r2SCAN run on La₆InSn in No. 123 finished: number of 5d electrons per lanthanum atom in filled states = 2.3, centre of gravity of the occupied La 5d states with respect to the Fermi energy = -1.14 eV, number of 4f electrons per lanthanum atom in filled states = 0.1, centre of gravity of the occupied La 4f states with respect to the Fermi energy = -0.83 eV, number of 5s electrons per indium atom in filled states = 1.2, centre of gravity of the occupied In 5s states with respect to the Fermi energy = -5.19 eV
r2SCAN run on Ba₂Ag₃In₂ in No. 63 finished: number of 5p electrons per barium atom in filled states = 6.0, centre of gravity of the occupied Ba 5p states with respect to the Fermi energy = -14.17 eV, number of 4d electrons per silver atom in filled states = 9.9, centre of gravity of the occupied Ag 4d states with respect to the Fermi energy = -5.02 eV, number of 5s electrons per indium atom in filled states = 1.4, centre of gravity of the occupied In 5s states with respect to the Fermi energy = -5.32 eV
r2SCAN run on La6N4Te in Cmcm finished: number of 5d electrons per lanthanum atom in filled states = 1.7, centre of gravity of the occupied La 5d states with respect to the Fermi energy = -2.38 eV, number of 4f electrons per lanthanum atom in filled states = 0.2, centre of gravity of the occupied La 4f states with respect to the Fermi energy = -2.42 eV, number of 2p electrons per nitrogen atom in filled states = 3.9, centre of gravity of the occupied N 2p states with respect to the Fermi energy = -2.85 eV
r2SCAN run on Ca3Pd6In2 in Im-3m finished: number of 4d electrons per palladium atom in filled states = 9.5, centre of gravity of the occupied Pd 4d states with respect to the Fermi energy = -2.86 eV, number of 5s electrons per indium atom in filled states = 1.4, centre of gravity of the occupied In 5s states with respect to the Fermi energy = -5.81 eV, number of 5p electrons per indium atom in filled states = 2.2, centre of gravity of the occupied In 5p states with respect to the Fermi energy = -3.00 eV
r2SCAN run on MnCo₅ in No. 12 finished: number of 3d electrons per manganese atom in filled states = 5.8, centre of gravity of the occupied Mn 3d states with respect to the Fermi energy = -2.35 eV, number of 3d electrons per cobalt atom in filled states = 7.7, centre of gravity of the occupied Co 3d states with respect to the Fermi energy = -3.10 eV
r2SCAN run on LaRhIn₄ in No. 63 finished: number of 5s electrons per indium atom in filled states = 1.1, centre of gravity of the occupied In 5s states with respect to the Fermi energy = -5.59 eV, number of 5p electrons per indium atom in filled states = 1.9, centre of gravity of the occupied In 5p states with respect to the Fermi energy = -2.91 eV
r2SCAN+rVV10 run on C₁₄H₂₈CdN₂O₁₂S₂ in No. 2 finished: number of 2p electrons per carbon atom in filled states = 2.9, VBM-referenced center of mass of the occupied C 2p partial DOS = -4.13 eV, number of 2p electrons per oxygen atom in filled states = 5.0, VBM-referenced center of mass of the occupied O 2p partial DOS = -3.63 eV, number of 3p electrons per sulfur atom in filled states = 1.2, VBM-referenced center of mass of the occupied S 3p partial DOS = -6.48 eV
r2SCAN run on La3CoGa in C2/m finished: number of 5d electrons per lanthanum atom in filled states = 2.3, centre of gravity of the occupied La 5d states with respect to the Fermi energy = -1.55 eV, number of 4f electrons per lanthanum atom in filled states = 0.2, centre of gravity of the occupied La 4f states with respect to the Fermi energy = -1.25 eV, number of 3d electrons per cobalt atom in filled states = 7.9, centre of gravity of the occupied Co 3d states with respect to the Fermi energy = -1.77 eV
r2SCAN+U run on Mn2SnF6 in C2/m finished: number of 2p electrons per fluorine atom in filled states = 5.7, VBM-referenced center of mass of the occupied F 2p partial DOS = -4.53 eV
r2SCAN run on Sr8MgIn2 in Immm finished: number of 5s electrons per indium atom in filled states = 1.7, centre of gravity of the occupied In 5s states with respect to the Fermi energy = -5.07 eV, number of 5p electrons per indium atom in filled states = 3.8, centre of gravity of the occupied In 5p states with respect to the Fermi energy = -0.99 eV
r2SCAN run on MgAg₂ in No. 63 finished: number of 4d electrons per silver atom in filled states = 9.9, centre of gravity of the occupied Ag 4d states with respect to the Fermi energy = -5.13 eV
r2SCAN run on Hf₂TiPd₄As₄ in No. 6 finished: number of 4s electrons per arsenic atom in filled states = 1.5, centre of gravity of the occupied As 4s states with respect to the Fermi energy = -12.12 eV, number of 4p electrons per arsenic atom in filled states = 3.7, centre of gravity of the occupied As 4p states with respect to the Fermi energy = -4.21 eV
r2SCAN run on Sr₃CaAg₂ in No. 12 finished: number of 4d electrons per silver atom in filled states = 9.9, centre of gravity of the occupied Ag 4d states with respect to the Fermi energy = -5.13 eV
r2SCAN run on Y5AgSi2 in I4/mcm finished: number of 4d electrons per yttrium atom in filled states = 2.0, centre of gravity of the occupied Y 4d states with respect to the Fermi energy = -1.65 eV, number of 4d electrons per silver atom in filled states = 9.7, centre of gravity of the occupied Ag 4d states with respect to the Fermi energy = -5.08 eV, number of 3p electrons per silicon atom in filled states = 3.1, centre of gravity of the occupied Si 3p states with respect to the Fermi energy = -2.51 eV
r2SCAN+rVV10 run on BaSn₂Sb₂ in No. 139 finished: number of 5s electrons per antimony atom in filled states = 1.7, centre of gravity of the occupied Sb 5s states with respect to the Fermi energy = -9.17 eV, number of 5p electrons per antimony atom in filled states = 3.7, centre of gravity of the occupied Sb 5p states with respect to the Fermi energy = -2.55 eV
r2SCAN run on YZn₂Ge₂ in No. 63 finished: number of 4p electrons per germanium atom in filled states = 3.0, centre of gravity of the occupied Ge 4p states with respect to the Fermi energy = -2.66 eV